{"formula": "α-alumina", "sg": "R-3c", "case": "Zn_{i} migration, path: the lowest for long-range travel, charge +2", "xc": "DFT-r2SCAN", "remark": "not checked against measurements", "migration barrier [eV]": 2.32}
{"formula": "dihafnium silicide (Hf2Si)", "sg": "I4/mcm", "case": "Si_{i}", "xc": "DFT-PBEsol", "remark": "the same calculation in r2SCAN missed its lab check on diffusion in compounds", "c-axis migration barrier [eV]": 0.42, "Ea of diffusion along [001], formation energy included, stoichiometric material at 300 °C [eV]": 4.93}
{"formula": "rutile SnO2", "sg": "P42/mnm", "case": "Li migration by the interstitial mechanism, path: the lowest for long-range travel along one line, charge +1", "xc": "DFT-HSE06", "remark": "not checked against measurements", "migration barrier [eV]": 0.14, "activation volume for migration (positive when the barrier increases with pressure) [Å^3]": -0.6, "rate of change of the diffusion barrier with equibiaxial tensile strain in the (001) plane [meV/%]": -4, "min. dE_m/dε over orientations (uniaxial stress ∥ [100], tensile ε > 0) [meV/%]": -18, "max. dE_m/dε over orientations (uniaxial stress ∥ [100], tensile ε > 0) [meV/%]": 16}
{"formula": "ditungsten carbide (W2C)", "sg": "P-31m", "case": "vacancy-mediated migration of Si, W-site substitutional–vacancy pair, vacancy also on the W site", "xc": "RPBE on r2SCAN geometries", "remark": "not checked against measurements; activation energies built on it missed their lab check", "migration barrier Em (∥ [001]) [eV]": 2.71, "upper bound on the 3D migration barrier [eV]": 2.87, "highest saddle-point energy for solute jumps, relative to the most stable solute–vacancy pair [eV]": 2.71}
{"formula": "β-Ga2O3", "sg": "C2/m", "case": "P migration by the interstitial mechanism, path: the lowest for long-range travel along one line, charge +3", "xc": "DFT-HSE06", "remark": "not checked against measurements", "migration barrier [eV]": 2.20, "activation volume for migration (positive when the barrier increases with pressure) [Å^3]": -8.7, "rate of change of the diffusion barrier with equibiaxial tensile strain in the (001) plane [meV/%]": 237, "strain derivative of the migration barrier for uniaxial stress along [100] (tensile strain positive) [meV/%]": 30}
{"formula": "Si adatom on the Si/Ti-terminated (101) surface of FeB-type TiSi", "case": "unreconstructed surface, lowest-energy termination", "xc": "RPBE", "remark": "the same calculation in r2SCAN missed its lab check on pure metals' adatoms", "energy barrier to migration parallel to [010] [eV]": 0.75, "diffusion activation energy Q = E_f + Em along [010], stoichiometric crystal at 300 °C [eV]": 1.04, "migration energy barrier Em along [010] with respect to the path's lowest metastable configuration [eV]": 0.64, "Em (⊥ [010]) [eV]": 1.45, "ΔEf + ΔEm for diffusive transport perpendicular to [010], stoichiometric crystal at 300 °C [eV]": 1.74}
{"formula": "Si adatom on the Si-terminated (100) surface of FeB-type HfSi", "case": "unreconstructed surface, lowest-energy termination", "xc": "DFT-PBEsol", "remark": "the same calculation in r2SCAN missed its lab check on pure metals' adatoms; this ideal face wouldn't be stable in equilibrium", "energy barrier to migration parallel to [010] [eV]": 0.69, "Em (⊥ [010]) [eV]": 1.50}
{"formula": "Al vacancy on Al-terminated Cmmm Al2Ti(110)", "case": "ideal surface, lowest-energy termination, a < b setting", "xc": "RPBE", "remark": "the same calculation in r2SCAN missed its lab check on pure metals' adatoms; uses lower magnetic states in which it wasn't relaxed; this ideal face wouldn't be stable in equilibrium", "energy barrier to migration parallel to [001] [eV]": 0.32, "diffusion activation energy Q = E_f + Em along [001], stoichiometric crystal at 300 °C [eV]": 0.47, "Em (⊥ [001]) [eV]": 1.47, "ΔEf + ΔEm for diffusive transport perpendicular to [001], stoichiometric crystal at 300 °C [eV]": 1.63}
{"formula": "diffusion of the Si self-interstitial along the coincidence interface of C54 TiSi2(001) with two sheets of graphene", "case": "matched at 1:4 surface cells, rotated by 0.1°, graphene strained by -2.8% and -3.4%, with a the shortest axis and c the longest", "xc": "rev-vdW-DF2", "remark": "the same calculation in r2SCAN missed its lab check; an idealized interface; may depend on the cell's width", "[110] migration barrier [eV]": 1.48, "Ea for in-plane migration perpendicular to [110] [eV]": 1.20, "lowest-direction migration energy relative to bulk [eV]": 1.12, "migration barrier in the easiest direction minus the bulk's, plus the segregation energy [eV]": -0.54}
{"formula": "nickel monoaluminide (NiAl)", "sg": "Pm-3m", "case": "vacancy-mediated migration of Au, Al-site substitutional–vacancy pair, vacancy also on the Al site", "xc": "PBEsol on r2SCAN geometries", "remark": "not checked against measurements; activation energies built on it missed their lab check", "migration energy for three-dimensional diffusion [eV]": 2.66, "highest saddle-point energy for solute jumps, relative to the most stable solute–vacancy pair [eV]": 2.66}
{"formula": "Ir", "sg": "Fm-3m", "case": "Ir vacancy, in a larger cell of 256 sites", "xc": "RPBE", "remark": "the same calculation in r2SCAN missed its lab check on diffusion in compounds, but not in pure metals", "migration barrier [eV]": 2.55}
{"formula": "diffusion of the Si self-interstitial in bulk B20 CoSi", "xc": "DFT-PBEsol", "remark": "the same calculation in r2SCAN missed its lab check; the defect's lowest form includes an antisite, and might come apart", "migration energy [eV]": 0.59}